Computed values

* K + Sr system (two neutral atoms in free space), lowest potential curve found, separated-atom asymptote set to zero: scalar-relativistic Hartree-Fock (remark: not checked against measurements) pair interaction energy at an interatomic distance of 2 Å 7.844 eV, pair interaction energy at an interatomic distance of 2.2 Å 5.038 eV, pair interaction energy at an interatomic distance of 2.4 Å 3.378 eV, pair interaction energy at an interatomic distance of 2.6 Å 2.390 eV, pair interaction energy at an interatomic distance of 2.8 Å 1.749 eV, pair interaction energy at an interatomic distance of 3 Å 1.305 eV
* K + Te system (two neutral atoms in free space), lowest potential curve found, separated-atom asymptote set to zero: scalar-relativistic MP2 (remark: not checked against measurements) pair interaction energy at an interatomic distance of 0.25 Å 10209.4 eV, pair interaction energy at an interatomic distance of 0.3 Å 6722.3 eV, pair interaction energy at an interatomic distance of 0.35 Å 4536.1 eV, pair interaction energy at an interatomic distance of 0.4 Å 3190.7 eV, pair interaction energy at an interatomic distance of 0.45 Å 2324.6 eV, pair interaction energy at an interatomic distance of 0.5 Å 1746.2 eV
* Zn + Zr system (two neutral atoms in free space), lowest potential curve found, separated-atom asymptote set to zero: scalar-relativistic CCSD(T) (remark: not checked against measurements) pair interaction energy at an interatomic distance of 1.5 Å 17.07 eV, pair interaction energy at an interatomic distance of 1.6 Å 11.89 eV, pair interaction energy at an interatomic distance of 2.2 Å 1.122 eV, pair interaction energy at an interatomic distance of 2.4 Å 0.409 eV, pair interaction energy at an interatomic distance of 2.6 Å 0.146 eV
* an isolated pair of neutral O and Cu atoms, lowest electronic state found, relative to the separate atoms: scalar-relativistic Hartree-Fock (remark: not checked against measurements) pair interaction energy at an interatomic distance of 0.9 Å 48.01 eV, pair interaction energy at an interatomic distance of 1 Å 28.75 eV, pair interaction energy at an interatomic distance of 1.1 Å 16.93 eV, pair interaction energy at an interatomic distance of 1.2 Å 9.838 eV, pair interaction energy at an interatomic distance of 1.3 Å 5.484 eV, pair interaction energy at an interatomic distance of 1.4 Å 2.506 eV
* B + Hg system (two neutral atoms in free space), lowest potential curve found, separated-atom asymptote set to zero: scalar-relativistic PBE0 (remark: not checked against measurements) pair interaction energy at an interatomic distance of 0.2 Å 6350.9 eV, pair interaction energy at an interatomic distance of 0.25 Å 3926.3 eV, pair interaction energy at an interatomic distance of 0.3 Å 2585.9 eV, pair interaction energy at an interatomic distance of 0.35 Å 1758.4 eV, pair interaction energy at an interatomic distance of 0.4 Å 1229.9 eV, pair interaction energy at an interatomic distance of 0.45 Å 886.1 eV
* Cl + Rb system (two neutral atoms in free space), lowest potential curve found, separated-atom asymptote set to zero: scalar-relativistic CCSD(T) (remark: not checked against measurements) pair interaction energy at an interatomic distance of 0.9 Å 193.8 eV, pair interaction energy at an interatomic distance of 1 Å 130.6 eV, pair interaction energy at an interatomic distance of 1.1 Å 87.33 eV, pair interaction energy at an interatomic distance of 1.2 Å 58.67 eV, pair interaction energy at an interatomic distance of 1.3 Å 40.45 eV, pair interaction energy at an interatomic distance of 1.4 Å 29.01 eV
* an isolated pair of neutral Zr and Pb atoms, lowest electronic state found, relative to the separate atoms: scalar-relativistic r²SCAN (remark: not checked against measurements; r2SCAN's free Zr atom has a configuration that isn't the lowest in CCSD(T); lacks spin-orbit coupling, which matters here) pair interaction energy at an interatomic distance of 1.8 Å 11.16 eV, pair interaction energy at an interatomic distance of 2 Å 4.025 eV, pair interaction energy at an interatomic distance of 2.2 Å 0.513 eV, pair interaction energy at an interatomic distance of 2.4 Å -1.063 eV, pair interaction energy at an interatomic distance of 2.6 Å -1.839 eV
* isolated system of two neutral titanium atoms, lowest potential curve found, separated-atom asymptote set to zero: scalar-relativistic PBE0 (remark: not checked against measurements) pair interaction energy at an interatomic distance of 0.2 Å 9219.1 eV, pair interaction energy at an interatomic distance of 0.25 Å 5767.2 eV, pair interaction energy at an interatomic distance of 0.3 Å 3762.2 eV, pair interaction energy at an interatomic distance of 0.35 Å 2528.3 eV, pair interaction energy at an interatomic distance of 0.4 Å 1756.4 eV, pair interaction energy at an interatomic distance of 0.45 Å 1264.6 eV
* an isolated pair of neutral Cd and Re atoms, lowest electronic state found, relative to the separate atoms: scalar-relativistic ωB97M-V (remark: not checked against measurements) pair interaction energy at an interatomic distance of 0.9 Å 432.2 eV, pair interaction energy at an interatomic distance of 1 Å 268.6 eV
* Ni + Y system (two neutral atoms in free space), lowest potential curve found, separated-atom asymptote set to zero: scalar-relativistic LDA (remark: not checked against measurements) pair interaction energy at an interatomic distance of 0.6 Å 973.2 eV, pair interaction energy at an interatomic distance of 0.7 Å 533.2 eV, pair interaction energy at an interatomic distance of 0.8 Å 295.3 eV, pair interaction energy at an interatomic distance of 0.9 Å 169.7 eV, pair interaction energy at an interatomic distance of 1 Å 100.1 eV, pair interaction energy at an interatomic distance of 1.1 Å 59.18 eV
* Sr + Ru system (two neutral atoms in free space), lowest potential curve found, separated-atom asymptote set to zero: scalar-relativistic LDA (remark: not checked against measurements) pair interaction energy at an interatomic distance of 0.8 Å 498.0 eV, pair interaction energy at an interatomic distance of 0.9 Å 302.3 eV, pair interaction energy at an interatomic distance of 1 Å 182.6 eV, pair interaction energy at an interatomic distance of 1.1 Å 110.7 eV, pair interaction energy at an interatomic distance of 1.2 Å 67.09 eV, pair interaction energy at an interatomic distance of 1.3 Å 40.03 eV
* B + Si system (two neutral atoms in free space), lowest potential curve found, separated-atom asymptote set to zero: scalar-relativistic CCSD(T) (remark: not checked against measurements) pair interaction energy at an interatomic distance of 0.7 Å 78.78 eV, pair interaction energy at an interatomic distance of 0.8 Å 51.69 eV, pair interaction energy at an interatomic distance of 0.9 Å 34.82 eV, pair interaction energy at an interatomic distance of 1 Å 23.28 eV, pair interaction energy at an interatomic distance of 1.1 Å 15.01 eV, pair interaction energy at an interatomic distance of 1.2 Å 9.058 eV
* V + Cr system (two neutral atoms in free space), lowest potential curve found, separated-atom asymptote set to zero: scalar-relativistic MP2 (remark: not checked against measurements; far from CCSD(T), as second order isn't enough) pair interaction energy at an interatomic distance of 1 Å 42.67 eV, pair interaction energy at an interatomic distance of 1.1 Å 18.76 eV, pair interaction energy at an interatomic distance of 1.2 Å 3.584 eV, pair interaction energy at an interatomic distance of 1.8 Å 0.746 eV
* Na + Ni system (two neutral atoms in free space), lowest potential curve found, separated-atom asymptote set to zero: scalar-relativistic PBE0 (remark: not checked against measurements) pair interaction energy at an interatomic distance of 1 Å 47.14 eV, pair interaction energy at an interatomic distance of 1.1 Å 28.55 eV, pair interaction energy at an interatomic distance of 1.2 Å 17.50 eV, pair interaction energy at an interatomic distance of 1.3 Å 10.89 eV, pair interaction energy at an interatomic distance of 1.4 Å 6.884 eV, pair interaction energy at an interatomic distance of 1.5 Å 4.367 eV
* Ti + La system (two neutral atoms in free space), lowest potential curve found, separated-atom asymptote set to zero: scalar-relativistic LDA (remark: not checked against measurements) pair interaction energy at an interatomic distance of 0.3 Å 7808.1 eV, pair interaction energy at an interatomic distance of 0.35 Å 5267.9 eV, pair interaction energy at an interatomic distance of 0.4 Å 3712.9 eV, pair interaction energy at an interatomic distance of 0.45 Å 2688.6 eV, pair interaction energy at an interatomic distance of 0.5 Å 1946.8 eV, pair interaction energy at an interatomic distance of 0.6 Å 1050.6 eV
* Mo + Tc system (two neutral atoms in free space), lowest potential curve found, separated-atom asymptote set to zero: scalar-relativistic r²SCAN (remark: not checked against measurements) pair interaction energy at an interatomic distance of 0.7 Å 878.3 eV, pair interaction energy at an interatomic distance of 0.8 Å 520.2 eV, pair interaction energy at an interatomic distance of 0.9 Å 303.3 eV